Simulation summary

[DFT (r2SCAN)] Mo (Im-3m), ordered alloy with Rh on 1 of 16 Mo sites, neutral Mo15Rh cell of symmetry Pm-3m (remark: good to about 1 Å³): volume change per Rh atom relative to the pure host = -1.6 Å^3